Computed values

formula, space group, system, theory, strain energy Es [meV atom⁻¹], ⟨σ∥⟩ (tension positive) [GPa]
Fe1 Ni1 Pd1 Pt1, Pmmm, under biaxial strain of +1.2% in the (100) plane, PET-OMat-S (machine-learned potential), 2.617, 2.498